Calculated properties

compound & symmetry & case & theory & remark & result \\
\hline
wurtzite GaN & P63mc & Fe on Ga's site next to interstitial H, charge +1, spin 5/2, about C3v symmetry, nucleus: Fe with 4 N at 1.91 to 2.21 Å, 1 H at 2.04 Å and 3 Ga at 2.65 Å, part of the defect and with the most spin & hybrid DFT (HSE06) & - & net unpaired spin inside the atomic Voronoi polyhedron 3.993 electrons; s contribution to the site's PAW-sphere spin magnetisation 0.031 electrons; integrated p spin density inside the atomic PAW sphere 0.081 electrons; d-projected spin magnetization within the atom's PAW sphere 3.826 electrons \\
beta-Si3N4 & P63/m & Hf on Si's site, charge -1, spin 1/2, about Cs symmetry, nucleus: Hf with 5 N at 2.00 to 2.72 Å, part of the defect and with the most spin & DD-PBE0 on HSE06 geometries & - & net unpaired spin inside the atomic Voronoi polyhedron 0.379 electrons \\
HfSiO4 & I41/amd & vacancy of O next to interstitial H, charge 0, spin 1/2, about Cs symmetry, nucleus: Hf with 7 O at 2.10 to 2.31 Å and 1 H at 2.33 Å, 3.66 Å from the atom with the most spin & DD-PBE0 on HSE06 geometries & this charge is never the stable one & net unpaired spin inside the atomic Voronoi polyhedron 0.188 electrons \\
4H-silicon carbide & #186 & fluorine atom occupying a carbon lattice site adjacent to a missing silicon atom, 4H polytype, charge 0, spin 1/2, on the hexagonal site of C and the quasi-cubic site of Si, about C1 symmetry, nucleus: Si with 4 C at 1.83 to 1.90 Å, 1.83 Å from the atom with the most spin, the 3rd highest in isotropic coupling's size of 3 such & r2SCAN on HSE06 geometries & - & net unpaired spin inside the atomic Voronoi polyhedron 0.011 electrons \\
Si2N2O & Cmc21 & O on N's site next to interstitial H, charge -1, spin 1/2, about C1 symmetry, nucleus: Si with 1 O at 1.63 Å and 3 N at 1.73 Å, 4.99 Å from the atom with the most spin & hybrid DFT (HSE06) & this charge is never the stable one & net unpaired spin inside the atomic Voronoi polyhedron 0.009 electrons; s contribution to the site's PAW-sphere spin magnetisation 0.003 electrons; integrated p spin density inside the atomic PAW sphere 0.003 electrons; d-projected spin magnetization within the atom's PAW sphere 0.001 electrons \\
silicon & - & copper on a lattice site, charge -2, spin 1/2, about Cs symmetry, nucleus: Si with 1 Cu at 2.27 Å and 3 Si at 2.33 to 2.37 Å, 3.61 Å from the atom with the most spin, mean of 2 alike & r2SCAN on HSE06 geometries & - & net unpaired spin inside the atomic Voronoi polyhedron 0.067 electrons \\
monoclinic HfO2 & P21/c & Ti on Hf's site next to a vacancy of O, charge -2, spin 1, on the O site with 4 Hf at a mean 2.20 Å, about C1 symmetry, nucleus: Hf with 7 O at 2.07 to 2.26 Å, 3.39 Å from the atom with the most spin & r2SCAN on HSE06 geometries & - & net unpaired spin inside the atomic Voronoi polyhedron 0.017 electrons \\
low quartz (silica) & - & magnesium atom occupying a silicon lattice site adjacent to a phosphorus atom occupying a silicon lattice site, charge 0, spin 1/2, about C1 symmetry, nucleus: Si with 4 O at 1.60 to 1.65 Å, 1.65 Å from the atom with the most spin & DD-PBE0 on HSE06 geometries & HSE06, which gave the structure, may spread the hole too far & net unpaired spin inside the atomic Voronoi polyhedron -0.005 electrons \\
zinc-blende GeSi & - & boron atom occupying a germanium lattice site adjacent to a missing silicon atom, an ordered alloy, charge -1, spin 1, about C3v symmetry, nucleus: Ge with 3 Si at 2.42 Å, with the most spin, mean of 3 alike & DD-PBE0 on HSE06 geometries & the ground state is unsure & net unpaired spin inside the atomic Voronoi polyhedron 0.286 electrons \\
gallium arsenide & - & missing gallium atom, charge -1, spin 1, about C3v symmetry, nucleus: As with 3 Ga at 2.44 to 2.46 Å, with the most spin, mean of 3 alike & DD-PBE0 on HSE06 geometries & probably depends on the cell's size & net unpaired spin inside the atomic Voronoi polyhedron 0.309 electrons \\